When S_O-Va_Ga in β-gallia (Ga site with 4 O at avg. 1.84 Å and O site with 4 Ga at avg. 2.01 Å, spin moment 1 μB for charge +2 and 0 μB for charge +1, metastable state at charges +2 and +1) is calculated with r2SCAN (remark: it has rearranged away from the named sites; one charge is never the lowest (negative U); the same atoms are lower as another defect; the host also self-traps holes; such barriers missed their lab check, and real ones can be far lower), the E_b,p (classical, CC diagram, q = +1 before capture) is 0.01 eV and the hole capture barrier from Marcus theory (initial charge state +1) is 0.01 eV. When La_Hf in ordered Hf0.5Zr0.5O2 [Pc] (N↑ − N↓ equivalent to 3 μB at q = +2 and 2 μB at q = +1) is calculated with DD-r2SCAN (remark: the same atoms are lower as another defect; the spin is unsure; the host also self-traps holes; from an extrapolated curve; such barriers missed their lab check, and real ones can be far lower), the E_b,p (classical, CC diagram, q = +1 before capture) is 0.03 eV and the hole capture barrier from Marcus theory (initial charge state +1) is 0.03 eV. When P_N-Ga_i in hexagonal gallium(III) nitride (N↑ − N↓ equivalent to 1 μB at q = +2 and 0 μB at q = +1) is calculated with r2SCAN (remark: one charge is never the lowest (negative U); such barriers missed their lab check, and real ones can be far lower), the ΔE_b for electron capture, q = +2 (classical, from potential energy curves along the configuration coordinate) is 0.04 eV, the Marcus barrier for electron capture in charge state +2 is 0.02 eV, the E_b,p (classical, CC diagram, q = +1 before capture) is 0.12 eV and the hole capture barrier from Marcus theory (initial charge state +1) is 0.10 eV. We ran DD-r2SCAN on Cl_C-F_i in 4H-carborundum (C_h site, net magnetic moment 1 μB when the charge is +1 and 0 μB when it is 0) (remark: from an extrapolated curve; such barriers missed their lab check, and real ones can be far lower) and found that its E_b,p (classical, CC diagram, q = 0 before capture) is 2.28 eV. When Cu_Y in cubic yttrium(III) oxide (at the Y site with 6 O neighbors (average distance 2.28 Å), spin moment 2 μB in the 0 charge state and 1 μB in the -1 charge state, with the 0 charge state in a metastable structure) is calculated with r2SCAN (remark: the host also self-traps holes; from an extrapolated curve; such barriers missed their lab check, and real ones can be far lower), the E_b,p (classical, CC diagram, q = -1 before capture) is 0.01 eV. We ran r2SCAN on Cd on In's site in bixbyite In2O3 [Ia-3] (on the In site with 6 O neighbours at a mean 2.19 Å, net spin 1 μB at charge 0 and 0 μB at charge -1) (remark: such barriers missed their lab check, and real ones can be far lower) and found that its ΔE_b for electron capture, q = 0 (classical, from potential energy curves along the configuration coordinate) is 0.13 eV. We ran DD-r2SCAN on Ti_Si-Va_N in beta-trisilicon tetranitride (N site type: 3 × Si at mean 1.73 Å, spin polarization 0 μB at q = +1 and 1 μB at q = 0) (remark: such barriers missed their lab check, and real ones can be far lower) and found that its E_b,p (classical, CC diagram, q = 0 before capture) is 0.72 eV and its hole capture barrier from Marcus theory (initial charge state 0) is 0.67 eV. When Va_Ge-O_i in diamond-cubic germanium (N↑ − N↓ equivalent to 1 μB at q = -1 and 0 μB at q = -2) is calculated with HISS (remark: such barriers missed their lab check, and real ones can be far lower), the ΔE_b for electron capture, q = -1 (classical, from potential energy curves along the configuration coordinate) is 0.04 eV, the Marcus barrier for electron capture in charge state -1 is 0.03 eV and the hole capture barrier from Marcus theory (initial charge state -2) is 0.70 eV. We ran HSE06 on F_O-H_i in alpha-quartz silicon dioxide (N↑ − N↓ equivalent to 1 μB at q = +1 and 0 μB at q = 0) (remark: one charge is never the lowest (negative U); one vibration describes it poorly; such barriers missed their lab check, and real ones can be far lower) and found that its ΔE_b for electron capture, q = +1 (classical, from potential energy curves along the configuration coordinate) is 2.26 eV. When C_N in sinoite (disilicon dinitride oxide) (N↑ − N↓ equivalent to 0 μB at q = +1 and 1 μB at q = 0) is calculated with DD-r2SCAN (remark: such barriers missed their lab check, and real ones can be far lower), the E_b,p (classical, CC diagram, q = 0 before capture) is 0.00 eV and the hole capture barrier from Marcus theory (initial charge state 0) is 0.01 eV. We ran HSE06 on B on Al's site next to interstitial H in wurtzite AlN [P63mc] (net spin 1 μB at charge 0 and 0 μB at charge -1, in a metastable form at charge 0) (remark: one charge is never the lowest (negative U); such barriers missed their lab check, and real ones can be far lower) and found that its ΔE_b for electron capture, q = 0 (classical, from potential energy curves along the configuration coordinate) is 2.48 eV, its Marcus barrier for electron capture in charge state 0 is 2.46 eV and its hole capture barrier from Marcus theory (initial charge state -1) is 0.32 eV. When W_Hf-H_i in monoclinic hafnium dioxide (net spin moment: 2 μB for charge -1, 1 μB for charge -2, metastable defect configuration for charge -1) is calculated with r2SCAN (remark: such barriers missed their lab check, and real ones can be far lower), the ΔE_b for electron capture, q = -1 (classical, from potential energy curves along the configuration coordinate) is 0.17 eV. We ran HSE06 on Sn_P in zincblende gallium(III) phosphide [F-43m] (N↑ − N↓ equivalent to 1 μB at q = 0 and 0 μB at q = -1) (remark: from an extrapolated curve; such barriers missed their lab check, and real ones can be far lower) and found that its ΔE_b for electron capture, q = 0 (classical, from potential energy curves along the configuration coordinate) is 1.74 eV and its E_b,p (classical, CC diagram, q = -1 before capture) is 0.23 eV. We ran DD-r2SCAN on Bi_Zn in wurtzite zinc(II) oxide (N↑ − N↓ equivalent to 0 μB at q = +3 and 1 μB at q = +2) (remark: one vibration describes it poorly; such barriers missed their lab check, and real ones can be far lower) and found that its ΔE_b for electron capture, q = +3 (classical, from potential energy curves along the configuration coordinate) is 1.63 eV, its Marcus barrier for electron capture in charge state +3 is 0.62 eV, its E_b,p (classical, CC diagram, q = +2 before capture) is 0.20 eV and its hole capture barrier from Marcus theory (initial charge state +2) is 0.09 eV. When Ni on Zn's site in ZnTe [F-43m] (net spin 2 μB at charge 0 and 1 μB at charge -1) is calculated with DD-r2SCAN (remark: from an extrapolated curve; such barriers missed their lab check, and real ones can be far lower), the E_b,p (classical, CC diagram, q = -1 before capture) is 1.82 eV. We ran DD-r2SCAN on Mg_Al in α-aluminium oxide (N↑ − N↓ equivalent to 2 μB at q = +1 and 1 μB at q = 0) (remark: from an extrapolated curve; such barriers missed their lab check, and real ones can be far lower) and found that its E_b,p (classical, CC diagram, q = 0 before capture) is 0.02 eV and its hole capture barrier from Marcus theory (initial charge state 0) is 0.03 eV.